With r2SCAN, we obtain for Y₂VRu₃ (Cmmm, orthorhombic) an interband ε2 (0.5 eV) of 39, an interband ε2 (0.75 eV) of 35, an interband ε2 (1 eV) of 32, an interband ε2 (1.25 eV) of 34, an interband ε2 (1.5 eV) of 38 and an interband ε2 (2 eV) of 30.

With r2SCAN, we obtain for FeCo₃Ga₂ (P3̄m1, trigonal) an electrons per atom (filled shells, Ga 4p) of 2.6 and a band centre from the Fermi level (filled shells, Ga 4p) of -4.19 eV.

With r2SCAN, we obtain for Pt₃Cu₂Zn₄ (C2/m, monoclinic) a nearest neighbours (Pt–Zn) of 2.54 Å and a nearest neighbours (Cu–Zn) of 2.61 Å.

With r²SCAN+rVV10, we obtain for CaBi₄S₇ (Cm, monoclinic) a mean Bader basin volume (Ca) of 13.3 Å³, a mean Bader basin volume (Bi) of 22.7 Å³ and a mean Bader basin volume (S) of 29.1 Å³.